First-principles data

S$_4$O$_{15}$I$_2$ (P1), Se$_\text{I}$ (site 1 of 2), 16.7% Se
functional: PBE0-1/3
remark: doubtful
calculated width of the largest electronic gap close to E$_F$: 3.719 eV

InGa2Al4N7 (R3m), neutral Li interstitial, 42-atom cell
functional: TASK
calculated width of the largest electronic gap close to E$_F$: 1.711 eV
calculated E$_{gap}$ (HOMO-LUMO): 0.000 eV

double perovskite strontium aluminum tantalate (Fm$\bar{3}$m), Te$_\text{Ta}$, 1 in 4
functional: DFT-HSE06
calculated width of the largest electronic gap close to E$_F$: 2.335 eV
calculated E$_{gap}$ (HOMO-LUMO): 1.206 eV
net spin magnetic moment per cell: 1 μ_B
maximum atom-resolved spin moment: 0.285 μ_B

LaAgGeTe3 (P21/m)
functional: mTASK
calculated width of the largest electronic gap close to E$_F$: 1.774 eV
calculated E$_{gap}$ (HOMO-LUMO): 1.774 eV